DFT results

| formula | symmetry | case | theory | remark | result |
|---|---|---|---|---|---|
| Zn2Sn2As3N | C2 | Al on Zn's site, in equilibrium with the phases into which the crystal would decompose | r²SCAN with HSE06 band edges | further charges may be stable | defect formation enthalpy with the Fermi energy at midgap 1.93 eV |
| BN3Zr4 | Pm-3m | isolated Co solute atom | r2SCAN | it replaces B | dissolution enthalpy under solute-saturated conditions 1.88 eV; misfit volume ΔV 5.6 Å³ per solute atom |
| ordered Hg0.5Zn0.5S | Cm | S self-interstitial, at the chemical potential limit most favorable to the defect | r²SCAN with HSE06 band edges | further charges may be stable | E_f(q = +3, E_F = E_VBM) 0.56 eV; E_f(q = +2, E_F = E_VBM) 0.42 eV; E_f(q = +1, E_F = E_VBM) 1.17 eV; E_f(q = 0, E_F = E_VBM) 1.81 eV |
| Se3SiSn | P21/c | Sb incorporated on the Sn sublattice | HSE06 | further charges may be stable | ε(-1/+1) − E_v 1.47 eV; E_c − ε(-1/+1) 0.74 eV |
| Cr2S6Ta | C2/m | - | r²SCAN+rVV10 | - | E_exf 20.3 meV/Å^2; exfoliation energy E_exf 65 meV per atom; E_exf (lower-energy stacking) 22.3 meV/Å^2; N(E_F) of the monolayer 0.31 per eV per atom; monolayer WF 6.27 eV |
| 4H-SiC | P63mc | Ga on Si's site next to a vacancy of Si | HSE06 | Ga_Si–v_Si can rearrange into a lower defect | ε(-3/-2) − E_v 2.68 eV; E_c − ε(-3/-2) 0.46 eV |
| EuMo2O8Tl(100) slab | P4/nnc | terminated by 2 O, with 2 O and TlEuMo2 beneath | r2SCAN | - | direction-averaged surface stress (tensile positive) 1.1 N/m |
| Ba2In5P5 | Pnma | S on P's site, site 4c at 0.38 0.25 0.51, in the growth that favours it most | r²SCAN+rVV10 with HSE06 band edges | - | defect formation enthalpy with the Fermi energy at midgap 1.09 eV |